First-principles data

orthorhombic WTaSe$_{4}$ [Pmmn], freestanding sheet, 1 layer
functional: PBE+D3(BJ)
DOS within ~0.2 eV of E$_{F}$: 0.566 states/eV per atom